We ran ωB97M-V//ωB97X-D3(BJ) on gaseous Hthd (name: 2,2,6,6-tetramethyl-3,5-heptanedione (enol)) and found that its vertical IE is 8.71 eV and its IP_ad is 8.31 eV.
When gaseous Zn(tBu) (name: (tert-butyl)zinc) is calculated with r²SCAN-D4//ωB97X-D3(BJ) (remark: not checked against measurements), the vertical IE is 6.80 eV, the IP_ad is 6.64 eV, the vertical electron affinity is 0.70 eV, the adiabatic electron affinity is 0.78 eV and the vertical detachment energy (VDE) of the anion is 0.85 eV.